According to HISS, the point defect Zr$_{\mathrm{Ta}}$ in cubic Fe$_4$ScTa in F$\bar{4}$3m, #216 (site fraction 1/4) has a density of states within about 0.4 eV of the Fermi level of 0.273 states/eV per atom, a spin polarisation near the Fermi level of 56.41 %, a net spin moment of the cell of 31 μB and a largest spin moment on one atom of 3.003 μB.